First-principles data

Task: estimate the r2SCAN on HSE06 geometries result for a vacancy of Si next to interstitial H in 3C-SiC (F-43m) (3C polytype, charge -1, spin 1, about C3v symmetry, nucleus: Si with 4 C at 1.83 to 1.91 Å, 1.83 Å from the atom with the most spin, mean of 6 alike) (remark: the isotropic part lacks core polarization).
Answer: isotropic ²⁹Si hyperfine coupling a 10.7 MHz and axial ²⁹Si hyperfine coupling b (A∥ = a + 2b) -0.43 MHz

Task: estimate the r2SCAN on HSE06 geometries result for the B–vacancy pair in diamond cubic silicon (Fd-3m) (charge 0, spin 1/2, about Cs symmetry, nucleus: Si with 3 Si at 2.37 to 2.47 Å, 3.7 Å from the atom with the most spin, mean of 2 alike) (remark: the isotropic part lacks core polarization).
Answer: isotropic ²⁹Si hyperfine coupling a -56.2 MHz and axial ²⁹Si hyperfine coupling b (A∥ = a + 2b) -3.10 MHz

Q: What does r2SCAN on HSE06 geometries give for Si-site As next to the F interstitial in quartz (silica) (P3_221) (charge +1, spin 1/2, about C1 symmetry, nucleus: Si with 4 O at 1.59 to 1.65 Å, 2.88 Å from the atom with the most spin) (remark: the isotropic part lacks core polarization)?
A: The isotropic ²⁹Si hyperfine coupling a is 13.8 MHz and the axial ²⁹Si hyperfine coupling b (A∥ = a + 2b) is 0.65 MHz.

Task: estimate the HSE06 result for C on Si's site in beta-Si3N4 (P63/m) (charge -1, spin 1/2, about C1 symmetry, nucleus: Si with 4 N at 1.73 to 1.75 Å, 2.71 Å from the atom with the most spin) (remark: this charge is never the stable one; the isotropic part lacks core polarization).
Answer: isotropic ²⁹Si hyperfine coupling a -23.5 MHz and axial ²⁹Si hyperfine coupling b (A∥ = a + 2b) -2.35 MHz

Task: estimate the r2SCAN on HSE06 geometries result for Si-site Al in hafnium silicate (HfSiO4) (I4_1/amd) (charge +1, spin 1, about C2 symmetry, nucleus: Si with 4 O at 1.62 to 1.63 Å, 3.27 Å from the atom with the most spin, mean of 2 alike) (remark: a lower, rearranged state exists; the isotropic part lacks core polarization).
Answer: isotropic ²⁹Si hyperfine coupling a 3.14 MHz and axial ²⁹Si hyperfine coupling b (A∥ = a + 2b) -0.16 MHz

Q: What does r2SCAN on HSE06 geometries give for Ga-site Si next to a Ga vacancy in wurtzite gallium nitride (P6_3mc) (charge -1, spin 1/2, about C1 symmetry, nucleus: Si with 4 N at 1.69 to 1.81 Å, part of the defect, 5.15 Å from the atom with the most spin) (remark: the isotropic part lacks core polarization)?
A: The isotropic ²⁹Si hyperfine coupling a is -0.39 MHz and the axial ²⁹Si hyperfine coupling b (A∥ = a + 2b) is -0.12 MHz.